compound	symmetry	system	method	result	observed
monoclinic RbAuTeSe₂	C2/c, monoclinic	-	HSE	computed Eg^dir 1.589 eV; hole conductivity effective mass (directional harmonic mean) 0.539 mₑ	-
cubic Rb₂LiAsF₆	Fm-3m, cubic	ε_[001] = -1.2%, uniaxial	r2SCAN+D3(BJ)	computed Eg^dir 5.315 eV	-
Sn3HfS3Se5	P3m1	+1% biaxial strain in the (0001) plane	r2SCANh	computed Eg^dir 1.917 eV; median optical transition energy 5.493 eV	-
trigonal MgCd₅S₃Te₃	P3m1, trigonal	-	M08-SO	computed Eg^dir 2.498 eV	-
rhombohedral InSc₂Al₄N₇	R3m, rhombohedral	under biaxial strain of +2% in the (0001) plane	evGW0@r2SCAN	computed Eg^dir 2.827 eV	-
orthorhombic Ba₂MgP₂	Cmc2₁, orthorhombic	-	SCAN0	computed Eg^dir 2.678 eV	-
rhombohedral Zn₃Hg₂STe₄	R3m, rhombohedral	-	HISS	computed Eg^dir 0.920 eV; hole conductivity effective mass (directional harmonic mean) 0.207 mₑ	-
trigonal HfZr₂Se₆	P-31c, trigonal	under biaxial strain of +2% in the (0001) plane	HSE12s	computed Eg^dir 1.758 eV	-
β-BeO	-	under biaxial strain of +3% in the (100) plane	HSE	computed Eg^dir 8.723 eV; hole conductivity effective mass (directional harmonic mean) 1.345 mₑ; median optical transition energy 16.06 eV; elastic strain energy 16.74 meV/atom; mean in-plane normal stress in the tension-positive convention 12.50 GPa	unstrained BeO (P63mc): band gap = 10.6 eV
rhombohedral Ba₂PdS	R-3m, rhombohedral	with the lattice vectors of Ba₂PdSe	M05	computed Eg^dir 1.783 eV	-
monoclinic C₂H₂Cl₄	P2₁/c, monoclinic	at p = 2 GPa	DFT-LDA	computed Eg^dir 4.795 eV	-
triclinic C₁₈H₁₀Cl₂O₂Se₂	P-1, triclinic	-	HSE06+D3(BJ)	computed Eg^dir 1.842 eV	-
orthorhombic Zn₃Hg₂S₄Te	Imm2, orthorhombic	-	HSE	computed Eg^dir 0.900 eV	-
Zr3Pt2NiGe3	P3m1	+0.5% biaxial strain in the (11-20) plane	HSE	computed Eg^dir 1.790 eV; hole conductivity effective mass (directional harmonic mean) 0.459 mₑ; elastic strain energy 0.809 meV/atom; mean in-plane normal stress in the tension-positive convention 1.389 GPa	-
monoclinic Sr₃MoO₆	C2/m, monoclinic	-	evGW@r2SCAN	computed Eg^dir 4.790 eV; median optical transition energy 10.05 eV	-
75R-SiC	-	-	B3LYP	computed Eg^dir 4.781 eV	SiC (3C, F-43m): smallest direct gap = 5.8 eV (X5v-X1c critical point transition, assigned with band calculation, reflectivity)